Simulation summary

MgAl2O4 (Fd-3m), spinel structure, sheared along [-1-12] on (111), with the other stress components free to relax
functional: r²SCAN
remark: past the first instability in r2SCAN
smallest aluminum–oxygen separation at maximum stress between atoms that were neighbours at zero strain: 1.84 Å
max. Al-O interatomic distance at max. stress (zero-strain neighbor list): 2.29 Å
smallest magnesium–oxygen separation at maximum stress between atoms that were neighbours at zero strain: 1.89 Å
max. Mg-O interatomic distance at max. stress (zero-strain neighbor list): 2.05 Å